Sc2TaC2 (C2/c), -3% biaxial strain in the (001) plane
functional: hybrid DFT (HSE06)
calculated band gap: 0.00 eV

KMgBiI6 (P312, #149), at a pressure of 3 GPa
functional: BLYP
calculated band gap: 2.65 eV

Cs2TeCl4I2 (I4/m, #87)
functional: hybrid DFT (HSE06)
calculated band gap: 2.49 eV

Ca2BiInS5 (Cmc21)
functional: hybrid DFT (HSE06)
calculated band gap: 2.42 eV

Ga4In3N7 (R3m, #160)
functional: hybrid DFT (HSE06)
calculated band gap: 1.29 eV

Re3Se2Te4 (P-6m2)
functional: HSE12
calculated band gap: 0.00 eV

Pb2YSbO6 (Fm-3m, #225), in the unit cell of Ba2YSbO6
functional: BLYP
calculated band gap: 2.38 eV

GeCl3 (R-3, #148), at a pressure of 3 GPa
functional: LDA (VWN)
calculated band gap: 3.39 eV

PtSn2Nb2S10 (P-3m1), at 2 GPa
functional: SG4
calculated band gap: 0.00 eV

Li4In2Al2Se3S5 (P1, #1)
functional: hybrid DFT (HSE06)
calculated band gap: 3.68 eV

CrRhNi2 (I-4m2, #119)
functional: SOGGA11
calculated band gap: 0.00 eV

Bi6S4Se2Te3 (Cm)
functional: HSE06+D3(BJ)
calculated band gap: 0.79 eV

Ca3CuN2O (P4/mmm, #123), +2% strain applied along the [001] axis
functional: DFT-LDA
calculated band gap: 0.00 eV

LiNbO3-type ZnPbO3 (R3c, #161)
functional: hybrid DFT (HSE06)
calculated band gap: 1.31 eV

beta-Ga2Se3 (Cc), +2% uniaxial strain along [001]
functional: TASK
calculated band gap: 2.33 eV
experiment: unstrained Ga2Se3 (β, Cc): band gap = 1.98 eV (300 K, electrical)

Nb3Ru5Ni4 (Pmmm, #47), ε_biax = -3% in the (100) plane
functional: hybrid DFT (HSE06)
calculated band gap: 0.00 eV